Simulation summary

With r²SCAN on r²SCAN+rVV10 geometries, we obtain for an O atom (in C6H19HfInN3O2; bonded to H and In; accepting an H bond from O) of the adsorbed product of the step In-O-H* + Hf(NMe2)4 → In-O-Hf(NMe2)3* + HNMe2 (earlier: InMe3 binds at O-H and loses Me as CH4, then H2O replaces the grafted group's Me with OH, releasing CH4 (twice)) on silanol-terminated SiO2 (α-cristobalite, (101) face) with 4.9 single ≡Si–OH sites per nm² (coverage 0.61 per nm²) (remark: the product may have lower forms) a Bader charge of O (ground state) of -1.26 e, a Bader charge of O (with the core hole, counting its charge) of -0.79 e and an adsorbate's gain of Bader electrons with the core hole (which overstates the charge transfer) of 0.15.